Calculated properties

Compound & System & Method & Remark & Reactive adsorption energy from the gas (negative if exothermic) [eV] \\
\hline
InMe3 adsorbed on amorphous SiO2 with 4.1 Si-CH3 per nm² & coverage 0.69 per nm², reacted: split into InC2H6 (on O) and CH3 (on Si), 1 In-C bond opened & RPBE-D3//r2SCAN+rVV10 & not checked against measurements; one small patch, and a learned potential made the glass; other products may be lower & -1.54 \\